Simulation summary

With DFT (PBE), we obtain for C on the N site (C_{N}) in tetragonal zirconium nitride (Zr2N) (space group P42/mnm) (1 in 8) a N(E) within ~0.4 eV of E_F of 0.518 states/eV per atom. Calculations on Nb substituting for Al in B2 AlRu (space group Pm-3m) (6.25% Nb) with rev-vdW-DF2 yield a N(E) within ~0.4 eV of E_F of 0.696 states/eV per atom. Calculations on TaNb5As6 (space group P-6m2) with DFT (PBEsol) yield a N(E) within ~0.4 eV of E_F of 0.270 states/eV per atom. With rVV10, we obtain for a neutral Sn-site vacancy (v_{Sn}) in monoclinic vanadium tin telluride (VSnTe4) (space group P2/m) (24-atom cell) a N(E) within ~0.4 eV of E_F of 0.729 states/eV per atom, a spin polarisation in the vicinity of the Fermi level of 1.34 %, a net spin magnetic moment per cell of 0.437 Bohr magnetons and a highest spin moment of any atom of 1.367 Bohr magnetons. Calculations on Pt10Tl2AsP (space group Pmmm) with DFT (PBEsol) yield a N(E) within ~0.4 eV of E_F of 0.251 states/eV per atom. With SCAN, we obtain for a neutral Al-site vacancy (V_{Al}) in cubic NbRu2Al intermetallic (space group Fm-3m) (32-atom cell) a N(E) within ~0.4 eV of E_F of 0.343 states/eV per atom. With DFT (PBE), we obtain for a 2D sheet of ordered GeTe0.25S0.75Se a N(E) within ~0.4 eV of E_F of 0.294 states/eV per atom. With DFT (PBE), we obtain for neutral antisite Zn on the Pd sublattice (Zn_{Pd}) (site 1 of 2) in orthorhombic Pd2Zn intermetallic (space group Pnma) (24-atom cell) a N(E) within ~0.4 eV of E_F of 0.354 states/eV per atom. Calculations on O substituting for N (site 4 of 8) in Hf5Zr2NbN8 (space group Pm) (6.25% O) with DFT (PBEsol) yield a N(E) within ~0.4 eV of E_F of 0.309 states/eV per atom. With PBE+D3(BJ), we obtain for neutral interstitial S (S_{i}) in trigonal S2SnTe2Ti (space group P3m1) (24-atom cell) (remark: doubtful) a N(E) within ~0.4 eV of E_F of 0.515 states/eV per atom. Measurements on YCo5 (P6/mmm) find an ordered moment of 1.74 μB (CaCu5 type, for Co, neutron diffraction). Calculations on hexagonal YCo5 intermetallic (space group P6/mmm) with DFT (r2SCAN) yield a N(E) within ~0.4 eV of E_F of 1.055 states/eV per atom, a spin polarisation in the vicinity of the Fermi level of -71.55 % and a highest spin moment of any atom of 1.859 Bohr magnetons. Calculations on neutral antisite Si on the Ge sublattice (Si_{Ge}) in cubic C3GeSi4 (space group P-43m) (32-atom cell) with DFT-LDA yield a N(E) within ~0.4 eV of E_F of 0.091 states/eV per atom. Calculations on trigonal ordered W0.5Mo0.5N (space group P3m1) with WC yield a N(E) within ~0.4 eV of E_F of 0.387 states/eV per atom. Calculations on a neutral Nb-site vacancy (V_{Nb}) in rhombohedral CNNbTi (space group R3m) (28-atom cell) with DFT (r2SCAN) yield a N(E) within ~0.4 eV of E_F of 0.274 states/eV per atom. Calculations on hexagonal titanium tungsten silicide (Ti3W2Si3) (space group P63/mcm) with optB88-vdW (remark: doubtful: the average over energy may be far from the value at the Fermi level itself, and can even change the other way) yield a N(E) within ~0.4 eV of E_F of 0.700 states/eV per atom. With revPBE+D3(BJ), we obtain for triclinic C2CuN2S2 (space group P-1) a N(E) within ~0.4 eV of E_F of 0.264 states/eV per atom. Calculations on cubic cadmium oxide (CdO) (space group Fm-3m) with SCAN yield a N(E) within ~0.4 eV of E_F of 0.255 states/eV per atom. With DFT (PBE), we obtain for a neutral Ta-site vacancy (V_{Ta}) in hexagonal tantalum selenide (TaSe2) (space group P63/mmc) (24-atom cell) a N(E) within ~0.4 eV of E_F of 0.571 states/eV per atom. Calculations on P substituting for S (site 3 of 4) in WMo3S4Te4 (space group Pm) (12.5% P) with optB88-vdW (remark: doubtful: the average over energy may be far from the value at the Fermi level itself, and can even change the other way) yield a N(E) within ~0.4 eV of E_F of 0.378 states/eV per atom. Calculations on Si on the P site (Si_{P}) (site 1 of 2) in monoclinic ordered NbAs0.25P0.75 (space group C2) (16.7% Si) with rSCAN (remark: doubtful: the average over energy may be far from the value at the Fermi level itself, and can even change the other way) yield a N(E) within ~0.4 eV of E_F of 0.347 states/eV per atom. Calculations on trigonal MoS2Se2V (space group P3m1) with PBE+D3(BJ) yield a N(E) within ~0.4 eV of E_F of 0.273 states/eV per atom, a spin polarisation in the vicinity of the Fermi level of -22.46 % and a highest spin moment of any atom of 0.764 Bohr magnetons. With DFT (PBE), we obtain for Zr on the Hf site (Zr_{Hf}) (site 3 of 4) in trigonal ordered HfS0.5Se0.75Te0.75 (space group P3m1) (1 in 12) (remark: doubtful) a N(E) within ~0.4 eV of E_F of 0.140 states/eV per atom. With DFT (PBEsol), we obtain for Ta on the Hf site (Ta_{Hf}) (site 2 of 2) in orthorhombic hafnium tungsten silicide (Hf3WSi8) (space group Amm2) (1 in 12) (remark: doubtful: the cells may differ in a second way, such as a distortion that only some of them made, so their differences needn't come from the stated change) a N(E) within ~0.4 eV of E_F of 0.377 states/eV per atom. With r²SCAN+D3(BJ), we obtain for tetragonal ordered Si0.5Sn0.5 (space group I-4m2) a N(E) within ~0.4 eV of E_F of 0.084 states/eV per atom. With DFT (PBE), we obtain for orthorhombic Ge2Si2TaW (space group Amm2) a N(E) within ~0.4 eV of E_F of 0.268 states/eV per atom. Calculations on neutral antisite W on the Ge sublattice (W_{Ge}) in orthorhombic ordered W0.5Mo0.5Ge0.5Si1.5 (space group Amm2) (36-atom cell) with DFT (r2SCAN) yield a N(E) within ~0.4 eV of E_F of 0.231 states/eV per atom. With DFT-LDA, we obtain for Ge on the B site (Ge_{B}) in tetragonal BS3Sc (space group I-4m2) (1 in 5) a N(E) within ~0.4 eV of E_F of 0.125 states/eV per atom. With DFT (PBEsol), we obtain for rhombohedral hafnium zirconium niobium nitride (Hf2Zr2NbN5) (space group R3m) a N(E) within ~0.4 eV of E_F of 0.334 states/eV per atom. With DFT-LDA, we obtain for trigonal FeLiSTe (space group P3m1) a N(E) within ~0.4 eV of E_F of 0.664 states/eV per atom. With DFT (r2SCAN), we obtain for neutral antisite Li on the Pd sublattice (Li_{Pd}) in cubic lithium palladium antimonide (LiPd2Sb) (space group Fm-3m) (32-atom cell) a N(E) within ~0.4 eV of E_F of 0.404 states/eV per atom. With DFT (PBE), we obtain for trigonal PtSSe3Sn (space group P3m1) a N(E) within ~0.4 eV of E_F of 0.192 states/eV per atom. With r²SCAN+D3(BJ), we obtain for monoclinic ordered Ta0.5Nb0.5WSe3S (space group Pm) a N(E) within ~0.4 eV of E_F of 0.321 states/eV per atom and a ΔH_mix relative to TaNbW2Se8 (Pmm2) and TaNbW2S8 (Pmm2) of 1.297 meV per atom.